gas-phase dissociation GaMe(NHMe) → Ga(NHMe) + CH3 by ωB97M-V//ωB97X-D3(BJ) (remark: not checked against measurements) → bond dissociation energy at 0 K 1.10 eV
wurtzite gallium(III) nitride [P63mc], defect pair of a H interstitial defect and B at the Ga position, charge +1, Cs symmetry, local vibrational mode: the 13th highest of 13, in a phonon gap by r2SCAN meta-GGA → share of the mode's kinetic energy (on an N 1.52 Å from the defect's B, the highest in share of 3 such) 0.30, share of the mode's kinetic energy (on the defect's B) 0.19, share of the mode's kinetic energy (on an N 1.52 Å from the defect's B, the 2nd highest in share of 3 such) 0.14, share of the mode's kinetic energy (on an N 1.52 Å from the defect's B, the 3rd highest in share of 3 such) 0.14
Sr5Ti4O13 in the Ruddlesden-Popper structure, (001) film at +3% biaxial strain, space group Cmc21, the ideal Ruddlesden-Popper cell's axes a ≤ b, single domain at 0 K and fixed strain by DFT (PBEsol) (remark: the same calculation in r2SCAN+rVV10 missed its lab check; the cell is polar, so this may be a frozen ferroelectric's response) → permittivity between fields of ±1 MV/cm (normal to the film) 31.2, polarization induced by 1 MV/cm (normal to the film) 2.67 μC/cm², energy density stored at 1 MV/cm (normal to the film) 1.34 J/cm³
aqueous conversion of [Ba(OH)(H2O)7]⁺ (distorted dodecahedral, singlet) to [Ba(OH)(H2O)5]⁺ (octahedral, singlet), balanced by liquid water by r2SCAN-D4/SMD//B3LYP-D4 with no outer waters (remark: not checked against measurements) → standard Gibbs energy change at 25 °C 12.7 kJ/mol
F on O's site in amorphous InGaZnO4 (cooled at 270 K/ps), at an O site originally bonded to Ga at 1.87 Å, Zn at 2.03 Å, Zn at 2.05 Å, In at 2.26 Å by HSE06 hybrid DFT (remark: a learned potential made the glass; not checked against measurements; one site in one model; includes a lasting rearrangement of the glass) → reaction energy of filling the O vacancy (negative if favourable) (from ½F2, charge 0 when empty and +1 when filled, Fermi level at the conduction band minimum) -4.45 eV, reaction energy of filling the O vacancy (negative if favourable) (from ½F2, charge +2 when empty and +1 when filled, Fermi level at the conduction band minimum) -3.96 eV
bare Mo(110), reaction C2H5S* → C2H4 + SH* at a full inhibitor layer of ethanethiol (bound by EtSH → C2H5S* + ½ H2; 5.9 per nm²), 1.54 nm² cell by r2SCAN+rVV10 → length of the new H-S bond in the product 1.39 Å
Chevrel-phase YMo6S8 [R-3], r2SCAN structure by r2SCAN+SOC → product ρλ of resistivity and mean free path (constant mean free path, along a) 106 ×10⁻¹⁶ Ω m², product ρλ of resistivity and mean free path (constant mean free path, along c) 23.0 ×10⁻¹⁶ Ω m², product ρλ of resistivity and mean free path (constant mean free path, from the conductivity's mean over directions) 48.2 ×10⁻¹⁶ Ω m²
isolated neutral Fe–Bi atom pair, lowest electronic state found, the interaction energy over the bare nuclei's repulsion by scalar-relativistic r2SCAN (remark: not checked against measurements) → screening function (0.35 Å apart) 0.0871, screening function (0.4 Å apart) 0.0681, screening function (0.45 Å apart) 0.0543, screening function (0.5 Å apart) 0.0437, screening function (0.6 Å apart) 0.0282, screening function (0.7 Å apart) 0.0185
4H-silicon carbide, Be at the C position, on the quasi-cubic site of C, net spin 1 μB at charge +3 and 0 μB at charge +2 by r2SCAN meta-GGA (remark: it has rearranged away from the named sites) → mass-weighted displacement ΔQ between the charge states (+3/+2) 1.88 amu^½ Å, largest displacement of an atom between the charge states (+3/+2) 0.24 Å
clean (100) surface of TiN, reaction Hthd → C11H19O2* + H* (by C-H scission, with the H going to the surface's N; Hthd = 2,2,6,6-tetramethyl-3,5-heptanedione (enol)), 1.78 nm² cell, gas at 10 Pa by transition-state theory on rev-vdW-DF2//r2SCAN+rVV10 (remark: this method missed its lab check on sticking probabilities; with estimated vibrations) → log10 of the rate constant of the reaction from the adsorbed state in s⁻¹ (250 °C) -3.6
AuAl [P21/m], Al vacancy, cell with β = 92° by r2SCAN meta-GGA (remark: not checked against measurements) → migration volume (along b) 5.1 Å³, Vineyard attempt frequency (along b) 1.4 THz, magnitude of the saddle's imaginary frequency (along b) 3.3 THz
amorphous In-Ga-Zn-O (In:Ga:Zn = 3:1:1), O atom (neighbours Ga at 1.84 Å (which has 3 O), Ga at 2.02 Å (5 O), In at 2.05 Å (5 O); 2.91 Å from the defect) at an O vacancy holding one H (charge -1; as H on metal; the missing O was bonded to 2 In and 1 Ga; nearest metals Ga at 1.9 Å, In at 2.2 Å, In at 2.5 Å, In at 3.5 Å and In at 3.7 Å) by r2SCAN meta-GGA (remark: such values missed their lab check; a learned potential made the glass; it may ionize in a larger cell; metals trap two of the electrons, and in HSE06 such forms are almost never as stable as charge +1) → quadrupole coupling C_Q of ¹⁷O 4.90 MHz, field-gradient asymmetry η 0.32
amorphous indium-zinc oxide (1:1 In:Zn), In atom (bonded to 6 O; 2.94 Å from the defect) at interstitial H (charge +1; as a hydroxyl; nearest metals Zn at 2.3 Å, Zn at 2.5 Å, In at 2.6 Å, Zn at 2.9 Å and In at 2.9 Å) by r2SCAN meta-GGA (remark: such values missed their lab check, which had only other elements; a learned potential made the glass) → quadrupole coupling C_Q of ¹¹⁵In 260 MHz, field-gradient asymmetry η 0.28
the gas-phase dissociative electron attachment e⁻ + GeH2(NMe2) → GeH(NMe2)⁻ + H by B2GP-PLYP-D3(BJ)//ωB97X-D3(BJ) (remark: not checked against measurements) → thermochemical threshold energy at 0 K 1.43 eV
wurtzite-structure GaN containing 8.33 at.% magnesium and 8.33 at.% silicon relative to total cations, stress-free, one quasi-random Ga40Mg4Si4N48 cell, single domain by r2SCAN+rVV10 (remark: not checked against measurements) → elastic constant C11 353 GPa, elastic constant C12 133 GPa, elastic constant C13 98 GPa, elastic constant C33 381 GPa, elastic constant C44 95 GPa
pristine platinum (111) surface, one impact of a neutral 6.8 eV Xe atom, incident at 45° from the normal, on a line that passes 1.37 Å from Pt at the top and 0.74 Å from Pt at the top, slab at 0 K, at the moment of the greatest force on the projectile by r2SCAN molecular dynamics (remark: one trajectory, not a mean) → force on the projectile 11.6 eV/Å, distance from the projectile to the nearest Pt atom 2.16 Å, depth of the projectile (below the host's highest atom, negative above it) -2.03 Å, kinetic energy of the projectile 3.69 eV
gas-phase reaction Ga(acnac) → Ga + acnac, acnac: 4-methylamino-3-penten-2-onato by a collision-limit estimate on CCSD(T)//PBE0-D3(BJ) (remark: not checked against measurements) → log10 of an upper bound on the high-pressure rate constant in s⁻¹ (200 °C) -26.4, log10 of an upper bound on the high-pressure rate constant in s⁻¹ (300 °C) -18.8, log10 of an upper bound on the high-pressure rate constant in s⁻¹ (400 °C) -13.4
the reaction CH2OH* → CH2* + OH* on Si/Ti-terminated C54-TiSi2(131) (axes a < b < c) by harmonic transition-state theory on RPBE//rev-vdW-DF2 → log10 of the forward rate constant in s⁻¹ (200 °C) 9.2, log10 of the forward rate constant in s⁻¹ (300 °C) 9.8, log10 of the forward rate constant in s⁻¹ (400 °C) 10.3, log10 of the backward rate constant in s⁻¹ (300 °C, per site at unit coverages) -5.6
gallium-doped ZrO2 in the polar Pca2_1 phase, Ga on 12.5% of cation sites with compensating V_O on 3.12% of O sites, (001) film at 0% biaxial strain, one quasi-random Zr28Ga4O62 cell by r2SCAN+rVV10 (remark: the polar phase is strongly distorted) → mean Bader charge of Ga 2.00 e, mean Bader charge of Zr 2.68 e, mean Bader charge of O -1.34 e
an isolated pair of neutral F and Zr atoms, lowest electronic state found, relative to the separate atoms by scalar-relativistic LDA (remark: not checked against measurements) → interaction energy (0.15 Å apart) 11779.1 eV, interaction energy (0.2 Å apart) 6913.7 eV, interaction energy (0.25 Å apart) 4347.3 eV, interaction energy (0.3 Å apart) 2843.3 eV, interaction energy (0.35 Å apart) 1931.1 eV, interaction energy (0.4 Å apart) 1360.6 eV
amorphous In-Zn oxide (In:Zn = 1:3), Zn atom (bonded to 4 O and 1 H; to 5 O without the defect; 1.72 Å from the defect) at an O vacancy holding two H (charge 0; as two H on metals; the missing O was bonded to 2 In and 2 Zn; nearest metals Zn at 1.9 Å, Zn at 2.3 Å, In at 2.4 Å, In at 2.6 Å and Zn at 2.7 Å) by LAK on r2SCAN geometries (remark: such values missed their lab check; a learned potential made the glass; includes a lasting rearrangement of the glass) → quadrupole coupling C_Q of ⁶⁷Zn 14.2 MHz
wurtzite-structure ZnO containing 16.7 at.% sodium and 16.7 at.% gallium relative to total cations, stress-free, one quasi-random Zn32Na8Ga8O48 cell, single domain by r2SCAN meta-GGA (remark: not checked against measurements) → elastic constant C11 170 GPa, elastic constant C12 99 GPa, elastic constant C13 87 GPa, elastic constant C33 164 GPa, elastic constant C44 35 GPa
gas-phase reaction Hf(MeCp)2(CH3)2 + SiH3NHSiH3 → Hf(N(SiH3)2)(MeCp)(CH3)2 + MeCpH, second reactant: a molecular model of an imide bridge; surface modeled: silicon nitride; MeCpH: 1-methylcyclopentadiene by r2SCAN-D4//ωB97X-D3(BJ) (remark: not checked against measurements) → activation enthalpy at 298 K (from separated reactants, singlet path) 110.5 kJ/mol
titanium diboride [P6/mmm], Ni dissolved, rich limits set by the pure elements or spontaneous vacancies, ignoring other compounds by optB86b-vdW on r2SCAN geometries (remark: the same calculation in r2SCAN missed its lab check; may not be converged with the cell's size; this route is in doubt) → equilibrium activation energy of diffusion by Ti vacancies, from its most stable site (Ti-rich) 13.11 eV, equilibrium activation energy of diffusion by Ti vacancies, from its most stable site (B-rich) 6.60 eV
pristine rhodium (111) substrate, surface Rh atom (bonded to 9 Rh, and to Cl of the adsorbate; level with the adsorbate-free surface's top heavy atom; one of 3 alike) beside reacted ClF3 (split into Cl (on Rh) and 3 × F (on Rh)), coverage 1.01 per nm² by r2SCAN on r2SCAN+rVV10 geometries (remark: other products may be lower) → Bader charge of Rh (ground state) 0.09 e, Bader charge of Rh (with the core hole, counting its charge) -0.04 e, range of the initial-state Rh 3d5/2 shifts over the like atoms (highest less lowest) 0.12 eV
a Si dangling bond (backed by three C) near the interface of SiO2 on 4H-SiC(1-100), 0.3 Å into the 4H-SiC from interface 2, total charge 0, reaction: Si• + H2 → Si-H + H by r2SCAN+rVV10 (remark: one path at one site in one model; the end was held apart, and is no minimum; the same calculation in HSE06 missed its lab check) → reaction energy (final less initial state) 0.74 eV
gaseous Si(CH2SiMe3)F3, name: trifluoro(trimethylsilylmethyl)silane by ωB97M-V//ωB97X-D3(BJ) (remark: the ion is at best metastable; a dipole-bound anion wouldn't show in this basis) → adiabatic electron affinity -0.86 eV
gas-phase dissociative electron attachment e⁻ + NHtBu → NtBu + H⁻, parent molecule: tert-butylaminyl radical by r2SCAN-D4//ωB97X-D3(BJ) (remark: not checked against measurements) → thermochemical threshold energy at 0 K 2.90 eV
an isolated pair of neutral Li and Pt atoms, lowest electronic state found, head-on collision, by centre-of-mass energy by scalar-relativistic MP2 (remark: not checked against measurements) → distance of closest approach (at 300 eV) 0.538 Å, distance of closest approach (at 1000 eV) 0.355 Å, distance of closest approach (at 3000 eV) 0.2224 Å
amorphous In-Ga-Zn oxide (In:Ga:Zn = 2:1:3), Zn atom (bonded to 4 O; 3.69 Å from the defect) at an O vacancy holding one H (charge +1; as H on metal; the missing O was bonded to 2 In, 1 Ga and 1 Zn; nearest metals In at 2.1 Å, In at 2.3 Å, Ga at 2.3 Å, Zn at 3.0 Å and Zn at 3.4 Å) by LAK on r2SCAN geometries (remark: such values missed their lab check; a learned potential made the glass; the sign means little, as η is near 1) → quadrupole coupling C_Q of ⁶⁷Zn 13.3 MHz
Pca2_1 HfO2 (100) slab in vacuum (6 cation layers), polar axis c, 1×2 cell, bare, doped with 1 Si for Hf per 51 Å² cell, dopants in the second cation layer by LDA on r2SCAN+rVV10 geometries (remark: the same calculation in r2SCAN+rVV10 missed its lab check; the doped film is only metastable; includes the doped film's leaving its phase with the dopants in the middle) → segregation energy from the film's middle (negative if favorable) -0.041 eV per Si
amorphous Al2O3 with 7.2 OH per nm², reaction WF6 → WF5* + F* at a full inhibitor layer of bis(dimethylamino)dimethylsilane (bound by SiMe2(NMe2)2 + H* → SiC4H12N* + C2H7N; 1.8 per nm²), less one molecule per cell,, 1.11 nm² cell by HSE06-D3(BJ)//r2SCAN+rVV10 (remark: not checked against measurements; one patch of a glass that a learned potential made; other bonds change too; the slab has a lower form; the top may be a constrained point on the way into the layer) → transition-state energy (relative to the separated reactants) -0.31 eV, shift of the transition-state energy by the inhibitor (inhibited less uninhibited surface, each at its best site) 1.19 eV